* SmZnPO [R-3m]: DFT-r2SCAN electrons per atom (filled shells, Sm 5d) 1.5, band centre from the valence band top (filled shells, Sm 5d) -4.41 eV, electrons per atom (filled shells, Zn 3d) 10, band centre from the valence band top (filled shells, Zn 3d) -7.35 eV, electrons per atom (filled shells, P 3p) 4.6, band centre from the valence band top (filled shells, P 3p) -2.87 eV
* Ti$_{4}$TaC$_{5}$ [I4/m]: DFT-r2SCAN electrons per atom (filled shells, Ti 3d) 2.7, electrons per atom (filled shells, Ta 5d) 3.6, electrons per atom (filled shells, C 2p) 3.4, band centre from the Fermi level (filled shells, C 2p) -3.65 eV
* SrBi$_{6}$V$_{4}$O$_{20}$ [P$\bar{1}$]: DFT-r2SCAN electrons per atom (filled shells, O 2p) 4.9, band centre from the valence band top (filled shells, O 2p) -2.38 eV
* Tl$_{5}$BiS$_{4}$ [C2/m]: r2SCAN+rVV10 electrons per atom (filled shells, Tl 6s) 1.7, band centre from the valence band top (filled shells, Tl 6s) -4.81 eV, electrons per atom (filled shells, Tl 6p) 1.1, electrons per atom (filled shells, Bi 6s) 2.0, band centre from the valence band top (filled shells, Bi 6s) -9.96 eV, electrons per atom (filled shells, Bi 6p) 2.1